Calculated properties

Ba2Sr3Sn4 (P21/c) | r²SCAN | Ba-site Vzz: 7.51 ×10²¹ V/m² | asymmetry parameter of the electric field gradient at Ba: 0.61 | abs(CQ) for Ba: 42.8 MHz | highest Ba NQR frequency: 22.7 MHz
Gd2CI (P63/mmc) | r²SCAN | I-site Vzz: 20.5 ×10²¹ V/m² | asymmetry parameter of the electric field gradient at I: 0.00 | abs(CQ) for I: 341 MHz | highest I NQR frequency: 102 MHz